First-principles data

Formula; Space group; Method; Result
Bi2Y4AsSe; P2/m, monoclinic; r2SCAN+rVV10; ρλ product along the least favorable axis 30.5 ×10⁻¹⁶ Ω m²
Ta2Y4Si3C3; C2/c, monoclinic; r2SCAN; ρλ product along the least favorable axis 92.8 ×10⁻¹⁶ Ω m²
BiIn2Pd5; I4/mmm, tetragonal; r2SCAN; ρλ product along the least favorable axis 18.4 ×10⁻¹⁶ Ω m²
Co2La5; C2/c, monoclinic; r2SCAN; ρλ product along the least favorable axis 46.0 ×10⁻¹⁶ Ω m²
Mg7Y2; Cmcm, orthorhombic; r2SCAN; ρλ product along the least favorable axis 23.2 ×10⁻¹⁶ Ω m²
NpUCs2S4; P2/m, monoclinic; r2SCAN+rVV10; ρλ product along the least favorable axis 895 ×10⁻¹⁶ Ω m²
Ru5MnSc2B2; P4/mbm, tetragonal; r2SCAN; "ρλ product along the least favorable axis 21.8 ×10⁻¹⁶ Ω m²; transport spin polarisation -11 %"
Sc3AuC; Imma; r2SCAN; ρλ product along the least favorable axis 32.9 ×10⁻¹⁶ Ω m²
EuHAsO4; P2/c, monoclinic; r2SCAN; "ρλ product along the least favorable axis 377 ×10⁻¹⁶ Ω m²; transport spin polarisation 47 %"
Cu6Eu2P5; I4/mmm, tetragonal; r2SCAN; "ρλ product along the least favorable axis 48.7 ×10⁻¹⁶ Ω m²; transport spin polarisation 9 %"
Mn2SmSi2; I4/mmm, tetragonal; r2SCAN; ρλ product along the least favorable axis 25.2 ×10⁻¹⁶ Ω m²
CaGdO2; R-3m; r2SCAN; ρλ product along the least favorable axis 39.1 ×10⁻¹⁶ Ω m²
YAuAl3; Pnma; r2SCAN; ρλ product along the least favorable axis 44.9 ×10⁻¹⁶ Ω m²
PdNi4; Immm, orthorhombic; r2SCAN; "ρλ product along the least favorable axis 6.77 ×10⁻¹⁶ Ω m²; transport spin polarisation 33 %"
AuRu2La4; Cc, monoclinic; r2SCAN; ρλ product along the least favorable axis 48.0 ×10⁻¹⁶ Ω m²
TbLiGe; P-62m, hexagonal; r2SCAN; ρλ product along the least favorable axis 618 ×10⁻¹⁶ Ω m²
Rh4ScY2Ge3; P-4m2, tetragonal; r2SCAN; ρλ product along the least favorable axis 26.2 ×10⁻¹⁶ Ω m²
InIr4Sc5; P4/mmm, tetragonal; r2SCAN; ρλ product along the least favorable axis 26.8 ×10⁻¹⁶ Ω m²
Hf2MoCr3; R-3m; r2SCAN; ρλ product along the least favorable axis 26.0 ×10⁻¹⁶ Ω m²
ZnAuCuNb; P4mm, tetragonal; r2SCAN; ρλ product along the least favorable axis 14.9 ×10⁻¹⁶ Ω m²
Ga2CdPt2Li; P-3m1, trigonal; r2SCAN; ρλ product along the least favorable axis 12.5 ×10⁻¹⁶ Ω m²
Al4Ga3MgCa2; P-4m2, tetragonal; r2SCAN; ρλ product along the least favorable axis 80.0 ×10⁻¹⁶ Ω m²
AlPd3Ti; Cmcm, orthorhombic; r2SCAN; ρλ product along the least favorable axis 42.0 ×10⁻¹⁶ Ω m²
LiSn2Br6; Pnnm; r2SCAN+rVV10; ρλ product along the least favorable axis 421 ×10⁻¹⁶ Ω m²